Calculated properties

antiperovskite Sr3GeO [Pnma] by HSE06 → smallest HSE06 direct gap between the first and second conduction bands near the band edge (up to 5 eV) 0.01 eV, heavier of the HSE06 electron and hole DOS masses 0.377 m₀
Zn2GeS4 [I-4] by HSE06 → smallest HSE06 direct gap between the first and second conduction bands near the band edge (up to 5 eV) 0.82 eV, HSE06 mean effective mass m* of the heavier charge carrier 0.893 m₀
cyanogen [Pbca] by HSE06 → smallest HSE06 direct gap between the first and second conduction bands near the band edge (up to 5 eV) 0.16 eV, HSE06 mean effective mass m* of the heavier charge carrier 3.69 m₀
silicon disulfide [P2_1/c], carriers: electrons by HSE06 → smallest HSE06 direct gap between the first and second conduction bands near the band edge (up to 5 eV) 0.00 eV
Al2GeSe [I-42d] by HSE06 → smallest HSE06 direct gap between the first and second conduction bands near the band edge (up to 5 eV) 0.00 eV
CdGa4As4S [R3m] by HSE06 → smallest HSE06 direct gap between the first and second conduction bands near the band edge (up to 5 eV) 0.28 eV
Mg5SeS4 [I4/mmm], carriers: electrons by HSE06 → smallest HSE06 direct gap between the first and second conduction bands near the band edge (up to 5 eV) 0.24 eV
chalcopyrite zinc silicon arsenide by HSE06 → smallest HSE06 direct gap between the first and second conduction bands near the band edge (up to 5 eV) 0.15 eV
GaMgAgSe3 [Cm] by HSE06 → smallest HSE06 direct gap between the first and second conduction bands near the band edge (up to 5 eV) 1.98 eV